Simulation summary

Calculations on an atomically thin sheet of SrPbZn2O2S2 (space group P3m1, trigonal) (1 ML) with DFT-LDA yield a directional harmonic mean hole mass ⟨1/mh*⟩⁻¹ of 0.376 m_0.
With DFT-LDA, we obtain for Au3VSe4 (space group P-43m, cubic) a directional harmonic mean hole mass ⟨1/mh*⟩⁻¹ of 0.422 m_0.
Calculations on CaAg2GeS2Se2 (space group C2, monoclinic) with PBEsol+D3(BJ) yield a directional harmonic mean hole mass ⟨1/mh*⟩⁻¹ of 0.393 m_0.
Calculations on CdZn2STe2 (space group P3m1, trigonal) with PBEsol+D3(BJ) yield a directional harmonic mean hole mass ⟨1/mh*⟩⁻¹ of 0.200 m_0.
With HLE16, we obtain for CsCa2O6I (space group R3, rhombohedral) (remark: doubtful) a directional harmonic mean hole mass ⟨1/mh*⟩⁻¹ of 4.988 m_0.
With r²SCAN, we obtain for CaZnSe2 (space group Cmmm) a directional harmonic mean hole mass ⟨1/mh*⟩⁻¹ of 1.052 m_0.
Calculations on In2HfSiO7 (space group Cm, monoclinic) with rSCAN (remark: doubtful) yield a directional harmonic mean hole mass ⟨1/mh*⟩⁻¹ of 2.589 m_0.
Calculations on SnWMoS6 (space group Cm, monoclinic) with r2SCAN+D3(BJ) (remark: doubtful) yield a directional harmonic mean hole mass ⟨1/mh*⟩⁻¹ of 1.276 m_0.
With r²SCAN, we obtain for La2PbO5 (space group Pbam, orthorhombic) (remark: doubtful) a directional harmonic mean hole mass ⟨1/mh*⟩⁻¹ of 1.843 m_0.
Calculations on Li6S2Se (space group I4/mmm) with r²SCAN yield a directional harmonic mean hole mass ⟨1/mh*⟩⁻¹ of 0.750 m_0.
Calculations on ordered MgGeP0.5SbAs0.5 (space group C2, monoclinic) with r²SCAN yield a directional harmonic mean hole mass ⟨1/mh*⟩⁻¹ of 0.191 m_0, a shear modulus (VRH average) of 25.53 GPa, an aggregate Young's modulus Y (VRH) of 65.95 GPa, an energy of mixing ΔE_mix (reference states: Mg2Ge2PAs3 and Mg2Ge2PSb3, both in space group C2) of 23.11 meV per atom, a Poisson's ratio from the Hill-averaged bulk and shear moduli of 0.292 and a longitudinal acoustic velocity (polycrystalline average) of 4.562 km/s.
With WC, we obtain for Mg2Sn2GeO8 (space group C2) (remark: doubtful) a directional harmonic mean hole mass ⟨1/mh*⟩⁻¹ of 2.529 m_0.
With PBEsol+D3, we obtain for RbMgSbBr6 (space group P312, trigonal) (remark: doubtful) a directional harmonic mean hole mass ⟨1/mh*⟩⁻¹ of 7.233 m_0.
With DFT-LDA, we obtain for CdInGaGeN4 (space group I-4, tetragonal) a directional harmonic mean hole mass ⟨1/mh*⟩⁻¹ of 0.216 m_0.
Calculations on a sheet of WMoS3Se (space group C2/m) (3 layers) with SCAN+rVV10 yield a directional harmonic mean hole mass ⟨1/mh*⟩⁻¹ of 0.837 m_0.
Calculations on a sheet of Ga2SeS (space group R3m) (2 layers) with rev-vdW-DF2 yield a directional harmonic mean hole mass ⟨1/mh*⟩⁻¹ of 2.897 m_0.
With r²SCAN, we obtain for SrCuO4 (space group P-1, triclinic) (remark: doubtful: two programs disagree under PBEsol) a directional harmonic mean hole mass ⟨1/mh*⟩⁻¹ of 3.410 m_0.
Calculations on KPH (space group P1, triclinic) with GGA-PBEsol (remark: doubtful) yield a directional harmonic mean hole mass ⟨1/mh*⟩⁻¹ of 1.783 m_0.
With r²SCAN, we obtain for Ag2HgGeS4 (space group I-4, tetragonal) (remark: doubtful) a directional harmonic mean hole mass ⟨1/mh*⟩⁻¹ of 0.845 m_0.
Calculations on Cd3Hg2SeTe4 (space group R3m) with r²SCAN (remark: doubtful: the gap is so narrow that the bands may be inverted) yield a directional harmonic mean hole mass ⟨1/mh*⟩⁻¹ of 0.067 m_0.
Calculations on Ba2SrCaTe4 (space group P2/m) with GGA-PBEsol yield a directional harmonic mean hole mass ⟨1/mh*⟩⁻¹ of 0.343 m_0 and an energy of mixing ΔE_mix (reference states: BaSrTe2 and BaCaTe2, both in space group R-3m) of 4.894 meV per atom.
Calculations on Ca3SiO4Br2 (space group P-1, triclinic) with r2SCAN+rVV10 (remark: doubtful) yield a directional harmonic mean hole mass ⟨1/mh*⟩⁻¹ of 3.621 m_0.
With GGA-PBEsol, we obtain for BaSr3Zn3F14 (space group P31m, trigonal) (remark: doubtful) a directional harmonic mean hole mass ⟨1/mh*⟩⁻¹ of 6.185 m_0.
Calculations on Sc2C3N6 (space group C2/m) with BLYP yield a directional harmonic mean hole mass ⟨1/mh*⟩⁻¹ of 1.196 m_0.
Calculations on Ag2ZnBr4 (space group P-42m) with HLE17 yield a directional harmonic mean hole mass ⟨1/mh*⟩⁻¹ of 1.148 m_0.
With rVV10, we obtain for HfS2 (space group R-3m) a directional harmonic mean hole mass ⟨1/mh*⟩⁻¹ of 0.773 m_0.
With vdW-DF2, we obtain for HfVSn2O8 (space group Immm, orthorhombic) (remark: doubtful) a directional harmonic mean hole mass ⟨1/mh*⟩⁻¹ of 3.937 m_0.
Calculations on an atomically thin sheet of WSSe (space group Pnma, orthorhombic) (2 ML) with r2SCAN+D3(BJ) yield a directional harmonic mean hole mass ⟨1/mh*⟩⁻¹ of 1.072 m_0.
Calculations on an atomically thin sheet of ordered In0.5Ga0.5S (space group P6_3mc, hexagonal) (2 ML) with vdW-DF-cx (remark: doubtful) yield a directional harmonic mean hole mass ⟨1/mh*⟩⁻¹ of 3.986 m_0.
Calculations on an atomically thin sheet of thiodithiazyl dichloride (space group P2_1, monoclinic) (1 ML) with r2SCAN+D4 yield a directional harmonic mean hole mass ⟨1/mh*⟩⁻¹ of 1.710 m_0.
Calculations on Ag2AlBS4 (space group C2, monoclinic) with HSE yield a directional harmonic mean hole mass ⟨1/mh*⟩⁻¹ of 0.862 m_0.
With TM, we obtain for an atomically thin sheet of alpha-zirconium nitride chloride (space group Pmmn, orthorhombic) (2 ML) a directional harmonic mean hole mass ⟨1/mh*⟩⁻¹ of 0.467 m_0.